Computed values

a Si dangling bond (backed by three N) with P in place of the Si near the interface of Si3N4 on the polar faces of GaN (1.0 Å into the amorphous Si3N4 from interface 2, the N face, (000-1), of GaN against Si3N4) was studied in HSE06 (remark: one site in one model), where its M$_{tot}$ (spin) for charge state +2 equals 0.00 μB, its nearest-neighbor distance of the P atom, to N, charge state +2 equals 1.613 Å and its partial charge of the phosphorus atom from intrinsic atomic orbitals, charge state +2 equals 1.75 e.
The band of the antisymmetric deformation of CH3 bonded to O (6 modes per cell) at the reacting site after the step O-H* + Hf(OMe)4 → O-Hf(OMe)3* + MeOH on hydroxylated α-Al2O3(0001), with 15.3 bridging OH per nm² (1.4 nm² cell) was studied in PBEsol (remark: not checked against measurements; the product may have lower forms), where its infrared intensity I$_⊥$ (per cell, field perpendicular to the surface plane) equals 3.5 km/mol.
the reaction Co(Me-amd)* + H* → Co* + HMe-amd* on Co(0001) (HMe-amd: N,N'-dimethylacetamidine, Me-amd: N,N'-dimethylacetamidinate) was studied in harmonic transition-state theory on optB88-vdW//rev-vdW-DF2 (remark: the same calculation in rev-vdW-DF2 missed its lab check on barriers; the saddle is only one stage's, and another may be higher; DFT didn't follow the whole path), where its log10 k$_{fwd}$ (s⁻¹ per site, unit coverages) at 200 °C equals -3.8, its log10 k$_{fwd}$ (s⁻¹ per site, unit coverages) at 300 °C equals -0.8, its log10 k$_{fwd}$ (s⁻¹ per site, unit coverages) at 400 °C equals 1.3 and its log10 of the reverse rate constant in s⁻¹ at 300 °C, per site at unit coverages equals 4.5.
Within rev-vdW-DF2, an ordered monolayer of the thiol C6HF5S (R-SH → RS* + ½ H2, R = pentafluorophenyl) on bare Cu(111) (3.64 molecules per nm², 2 per cell) (remark: without the metal adatoms that real thiolates bind) is found to have a mean number of adsorbate–substrate bonds of 3 per molecule and an average length of the bonds between the molecule's sulfur and surface copper of 2.35 Å.
the reaction Rh(cod)Cp(g) + 35/2 HCHO(g) → Rh(s) + 35/2 CO(g) + 13 CH4(g) (cod: 1,5-cyclooctadiene) was studied in ωB97M(2) with measured sublimation enthalpies (remark: the same calculation in ωB97M-V missed its lab check), where its Δ$_r$H(298 K) equals -12.52 eV.
Within PBE0-D3(BJ)//ωB97X-D3(BJ), the gas-phase dissociative ionization e⁻ + MoCp2F → MoCpF + Cp⁺ + 2 e⁻ (remark: not checked against measurements) is found to have a minimum energy thermochemically required for the reaction at 0 K of 11.53 eV.
Within ωB97M-V/SMD//B3LYP-D4, the second intermediate in the aqueous cleavage of the Si-N bond of Si(OH)3-N(SiH3)2 (a cluster model of silicon nitride) by NH2OH (by its O) (3 further explicit waters, etchant at 1 mol/L, associative path; at this point: adduct) is found to have a Si-N Wiberg bond order (bond to the leaving group) of 0.33, an intrinsic atomic orbital (IAO) charge on the Si center of 1.84 e and an IAO charge on the leaving N of -1.11 e.
As on the P site in InP (neutral charge state) was studied in PBEsol, where its isotropic on-site force constant of As equals 9.9 eV/Å².
Within PW6B95-D3(BJ)//ωB97X-D3(BJ), the gas-phase abstraction TiCpCl3 + CH3 → TiCpCl2 + CH3Cl (remark: the same calculation in ωB97M-V missed its lab check on transition metals' reaction enthalpies) is found to have a molar reaction enthalpy Δ$_r$H at T = 298 K of -14.0 kJ mol⁻¹.
Within r2SCAN, vacancy-mediated migration of Co in TiRu (No. 221) (substitutional on the Ru site, paired with V_Ru) (remark: this method missed its lab check; an upper bound) is found to have an activation energy of diffusion at a fixed vacancy concentration of 4.17 eV.
An O atom (neighbours In at 2.11 Å (which has 4 O), In at 2.14 Å (6 O), In at 2.20 Å (5 O), In at 2.21 Å (6 O); 2.64 Å from the defect) at an O vacancy (charge +1; the missing O was bonded to 4 In; nearest metals In at 2.2 Å, In at 2.2 Å, In at 2.3 Å, In at 2.3 Å and In at 3.4 Å) in amorphous mixed oxide of indium, gallium and zinc in the atomic proportions 10:1:1 was studied in r2SCAN (remark: not checked against measurements; a learned potential made the glass; it may ionize in a larger cell; this form is never the stable one in HSE06), where its ¹⁷O isotropic hyperfine coupling constant equals -62.3 MHz, its smallest-magnitude principal component of the oxygen-17 hyperfine interaction equals -54.6 MHz, its principal ¹⁷O HFCC (middle in magnitude) equals -54.9 MHz and its ¹⁷O hyperfine tensor eigenvalue of greatest magnitude equals -77.3 MHz.
An ordered monolayer of the phosphonic acid C4H11O3P (R-PO(OH)2 → RPO3H* + ½ H2, R = butyl) on bare Au(111) surface was studied in rev-vdW-DF2 (remark: this kind of calculation missed its lab check; without the herringbone reconstruction), where its surface coverage that minimizes the energy per molecule (out of 3.43, 3.92 and 4.58) equals 4.58 molecules/nm².